Calculated properties

interstitial O near the interface of amorphous Al2O3 on monolayer MoS2, 0.2 Å into the monolayer MoS2 from interface 1, bonded to 1 S at charge 0, bonded to 1 Al + 1 S at charge -2 | HSE06+D3(BJ) (remark: one site in one model; one charge is only metastable; includes a wider rearrangement of the stack; not converged with the cell's size; this method missed its lab check) | Fermi level at the -1/-2 charge-state crossover, relative to the monolayer MoS₂ VBM 2.23 eV | adiabatic (-1/-2) trap level below the monolayer MoS₂ conduction band -0.11 eV | (-1/-2) charge transition level above the VBM of amorphous Al₂O₃ 2.77 eV | trap level (-1/-2) below EC of a-Al₂O₃ 2.67 eV
hydrogen interstitial (H_i) in the vicinity of the monolayer MoS₂/a-SiO₂ interface, 0.4 Å into the monolayer MoS2 from interface 2, bonded to 1 O at charge +1, bonded to 1 S at charge -1 | r2SCAN+rVV10 (remark: one site in one model; a metastable level in HSE06; the same calculation in HSE06 missed its lab check) | Fermi level at the 0/-1 charge-state crossover, relative to the monolayer MoS₂ VBM 1.60 eV